crystal, system, theory, remark, result
"oxygen interstitial (O_i) in low-density amorphous InGaZnO4, density 4.75 g/cc", mean over sites, HSE06 (relaxed in HSE06), a learned potential made the glass; not checked against measurements; it may sooner change its charge at most sites; a lower hop is often missed, "lowest single-hop barrier (charge 0, the O-O bond passes to another pair of O) 1.56 eV"
interstitial molecular N2 in amorphous indium gallium oxide (In:Ga = 3:1), mean over sites beside voids, HSE06, a learned potential made the glass; not checked against measurements; a lower hop is often missed; one hop doesn't show how mobile it is, lowest barrier for an elementary N2 migration step at charge 0 1.82 eV